First-principles data

Al5 Si1 Sr4 (Amm2) / PBEsol / B_0 35 GPa
Au2 Fe1 Ga1 (Fm3̄m) / PET-OMat-S (machine-learned potential) (remark: not the ground state) / B_0 116 GPa
BaCuBi (P63/mmc) / PBEsol / B_0 44 GPa
PdNiSi (P4/nmm) / SevenNet-l3i5 (machine-learned potential) / B_0 202 GPa
CdHgZn2Te4 (Pm) / PBEsol / B_0 46 GPa
SrLi2Cu (Cmcm) / HSE06 / B_0 20 GPa
B6 Lu1 Mn2 (Immm) / SevenNet-l3i5 (machine-learned potential) / B_0 207 GPa
AgRuNi2C (P4/mmm), on the lattice of MgRuNi2C / MACE-MPA-0 (machine-learned potential) / B_0 204 GPa
U2Fe3Al (P63/mmc) / SevenNet-0 (machine-learned potential) (remark: doubtful: it relaxed to a cell whose proportions differ from the given one's by over 8%) / B_0 90 GPa
FePt3 (R-3m) / PBEsol / B_0 257 GPa
Co6 Pd1 (C2/m) / PET-OMat-S (machine-learned potential) / B_0 170 GPa
Ba1 Cl1 Se2 Y1 (P4/mmm) / HSE06 / B_0 48 GPa
Mn3 O8 Sb1 Zn2 (R3̄m) / r2SCAN (remark: not the ground state) / B_0 158 GPa
Ba4 Pt1 (Pm3̄m) / MACE-MPA-0 (machine-learned potential) / B_0 18 GPa
LaTlSe2 (R-3m) / r2SCAN / B_0 39 GPa
Mg2Sn3O8 (C2/m) / PBEsol / B_0 121 GPa
Co2 Hf2 Zn1 (Immm) / SevenNet-l3i5 (machine-learned potential) / B_0 159 GPa
As3 Ga4 Sb1 (P4̄3m) / r2SCAN / B_0 67 GPa
Cs1 Na2 Se4 Ta1 (I4̄2m) / AM05 / B_0 17 GPa
Ni1 Te6 Ti3 (R3̄) / PBEsol / B_0 64 GPa
O4 W1 Zr1 (I4₁/amd) / SevenNet-0 (machine-learned potential) / B_0 192 GPa
C1 Ga2 La1 Os2 (P4/mmm) / HSE06 / B_0 178 GPa
Ag1 C2 Rb1 (P4/mmm) / PET-MAD-S 1.6+D3(BJ) (machine-learned potential) / B_0 32 GPa
Cd2 Pb1 Se4 Zn1 (P1), P1 ordered phase, 58% dissimilar pairs / PET-OMat-S+D3(BJ) (machine-learned potential) / B_0 34 GPa